First-principles data

r²SCAN predicts that trigonal TaCo3Ga2 (space group #164) has an electrons per atom (filled shells, Ta 5d) of 4.1, a band centre from the Fermi level (filled shells, Ta 5d) of -3.22 eV, an electrons per atom (filled shells, Co 3d) of 7.9, a band centre from the Fermi level (filled shells, Co 3d) of -2.05 eV, an electrons per atom (filled shells, Ga 4s) of 1.1 and a band centre from the Fermi level (filled shells, Ga 4s) of -7.66 eV.
r²SCAN predicts that Hf5Fe4Pt (space group P4/mmm) has a mean Bader basin volume (Hf) of 13.9 Å³, a mean Bader basin volume (Fe) of 17.3 Å³ and a mean Bader basin volume (Pt) of 22.4 Å³.
r²SCAN+rVV10 gives orthorhombic BaSrZn3 (space group #63) a bulk modulus of 21 GPa.
HSE06 gives La2Ir2Si2C (space group C2/m) a calculated band gap of 0.00 eV.
r²SCAN+U predicts that rhombohedral Cs2CeCo2O6 (space group #166) has a magnetic moment of 0.00 μB per atom.
r²SCAN+rVV10 gives triclinic C16H18CuN4O12 (space group #2) an other spins edge below the valence band top of 0.36 eV and an other spins edge above the conduction band bottom of 0.00 eV.
r²SCAN predicts that CaMg4Zn2 (space group P42/mnm) has a unscreened plasma energy of free electrons of 4.91 eV, a least unscreened plasma energy over polarisations of 4.60 eV, a lowest plasmon of 11.04 eV, a plasmonic quality −ε1/ε2 at 633 nm of 1.5, a sunlight absorbed by an opaque piece of 21 % and a daylight through a 10 nm film of 26 %.
r²SCAN gives monoclinic MnCu6Au2 (space group #12) a magnetic moment of 0.00 μB per atom.
r²SCAN gives monoclinic TaNbMo3 (space group #12) a mean Bader basin volume (Ta) of 15.9 Å³, a mean Bader basin volume (Nb) of 15.0 Å³ and a mean Bader basin volume (Mo) of 17.1 Å³.
r²SCAN gives Sr13Al14 (space group C2/m) a states at the Fermi level of 0.40 per eV per atom.
r²SCAN gives tetragonal CaMg2Ni2 (space group #139) a wavelength (dip in reflectance) of 520 nm and a reflectance (dip in reflectance) of 63 %.
r²SCAN gives triclinic Ba2InF8 (space group #2) an electron mass (at 11° from [110]) of 19 m_e.